DFT results

Formula & Case & Functional & Remark & Saturation uptake per unit area, until sites run out or further molecules gain over 0.5 eV less than the first [molecules per nm²] \\
\hline
methylated amorphous SiO$_{2}$ as a model for SiOCH, with 2.8 Si–CH$_{3}$ nm⁻² and 1.4 OH nm⁻² & inhibitor layer of butyltrihydroxysilane (bound by Si(nBu)(OH)3 → SiC4H11O3* + H*, opening a bond of the surface), 1.45 nm² surface unit cell & optB88-vdW//r2SCAN+rVV10 & r2SCAN+rVV10 missed its lab check on layers' densities and losses; one patch of a glass that a learned potential made; the slab may have a lower form & 2.8 \\